| formula | symmetry | system | functional | calculated electronic band gap [eV] | expt. |
|---|---|---|---|---|---|
| PbSe | Cmcm | 4 GPa | HSE06@PBE | 0.97 | PbSe (phase not stated) at ambient pressure: band gap 0.26 eV (300 K, thermal band gap) |
| SnHgSe2 | - | sheet | r2SCAN meta-GGA | 1.63 | - |